Simulation summary

We ran DFT (LDA) on trigonal HfTaS3Se (P3m1, no. 156) and found that its N(E) within ~0.2 eV of E_F is 0.400 states/eV per atom.
We ran DFT-PBEsol on tetragonal PdAuCu intermetallic (I4mm, no. 107) (lattice fixed to that of PdAuAg) and found that its N(E) within ~0.2 eV of E_F is 0.445 states/eV per atom, its ⟨v_F⟩ is 7.191 10⁵ m/s, its free-carrier plasma energy averaged over all directions is 6.546 eV, its intraband plasma energy for polarisation parallel to the basal plane is 6.628 eV, its Drude plasma energy ħω_p along the c axis is 6.377 eV and its (ρλ)_avg over directions is 9.171 10⁻¹⁶ Ω m².
When tetragonal Zn5SnSi (zinc tin silicide) (P4/mmm, no. 123) is calculated with HISS, the N(E) within ~0.2 eV of E_F is 0.242 states/eV per atom.
When Y2PtCu (Amm2) is calculated with DFT (LDA), the N(E) within ~0.2 eV of E_F is 0.626 states/eV per atom and the ⟨v_F⟩ is 4.154 10⁵ m/s.